crystal, symmetry, functional, remark, result
niobium germanide Nb5Ge4, Pnma, DFT (r2SCAN), -, B_0 178 GPa
Nb3W2Mo4, P-3m1, DFT (r2SCAN), +3.32 eV and +3.10 eV on other faces, E_ads(C) − E_ads(O) (r2SCAN) 2.91 eV